TASK gives monoclinic Zr2SnS6 (C2/m) (lattice fixed to that of Zr2TiS6) a calculated band-gap energy of 1.4 eV.

HISS gives hexagonal ScPdSi (P63/mmc) (lattice fixed to that of LaPdSi) a density of electronic states g(E) within roughly 0.2 eV on either side of the Fermi level of 0.473 states/eV per atom.

MS1 predicts that cubic NaIn2GaF6 (Fm-3m) has a volume of 15 Å3/atom.

HSE06 hybrid DFT predicts that rhombohedral barium germanate (R-3) has a calculated Eg (direct) of 5.382 eV.

BEEF-vdW predicts that tetragonal Ni2InAuSn2 (P-4m2) (lattice fixed to that of Cu2InAuSn2) has a density of electronic states g(E) within roughly 0.2 eV on either side of the Fermi level of 0.613 states/eV per atom.

HSE06 hybrid DFT predicts that orthorhombic BaAg2As4 (Fddd) (remark: doubtful) has a calculated Eg (direct) of 0.924 eV.

GGA-PBEsol predicts that orthorhombic ordered InAs0.4Sb0.6 (Imm2) (-4.5% (001) biaxial strain, out-of-plane dimension fixed) (remark: without LO-TO splitting) has a highest phonon wavenumber at q = 0 (without LO–TO splitting) of 238 cm^-1.

GGA-PBEsol gives tetragonal V2Pt3Zn (P4/mmm) (+1.5% [001] uniaxial strain, lateral dimensions fixed) a density of electronic states g(E) within roughly 0.2 eV on either side of the Fermi level of 0.606 states/eV per atom, a strain energy per atom of 3.329 meV/atom and a uniaxial stress (+ tensile, − compressive) of 5.123 GPa.

GGA-PBEsol predicts that Cs2ZnO2 (Ibam) has a Debye temperature ΘD from the average sound velocity of 136.1 K.

GGA-PBEsol gives orthorhombic LaNi2BiC (Cmcm) a density of electronic states g(E) within roughly 0.2 eV on either side of the Fermi level of 0.723 states/eV per atom, a Voigt–Reuss–Hill shear modulus of 41.80 GPa, a polycrystalline Young's modulus (Hill) of 109.8 GPa, a polycrystalline Poisson's ratio ν (Hill average) of 0.313, a polycrystalline P-wave velocity of 4.117 km s⁻¹ and a shear sound speed (polycrystalline) of 2.147 km s⁻¹.

PET-OMAD-S (machine-learned potential) predicts that monoclinic ordered YSi0.75Ge1.25 (C2) has a bulk modulus B0 of 79 GPa.

r2SCAN meta-GGA gives cubic BaThF6 (Fm-3m) (remark: without LO-TO splitting) a highest phonon wavenumber at q = 0 (without LO–TO splitting) of 548 cm^-1.